Calculated properties

beta1-K2ThF6
functional: r²SCAN0
magnetization M: 0.00 μ_B/atom